crystal; case; functional; shortest C_ads–Ru_surf bond distance [angstrom]; largest C-O bond length change upon adsorption [angstrom]
CO on p(2×2)-O/Ru(0001), 0.25 ML O in hcp hollows; adsorbed without dissociation, 0.99/nm²; r2SCAN+rVV10; 1.89; 0.021